Computed values

Compound  Space group  Theory  n(O 2p) per atom summed over filled states  Occupied O 2p band centre relative to the VBM [eV]
barium praseodymium scandium oxide BaPr2Sc2O7  P4_2/mnm  DFT-r2SCAN  5.0  -1.47